Calculated properties

## gaseous ScCl3(OMe2)⁺, doublet, cation of: trichloro(dimethyl ether)scandium
ωB97X-D3(BJ) results
largest Cl-Sc-O angle: 112 degrees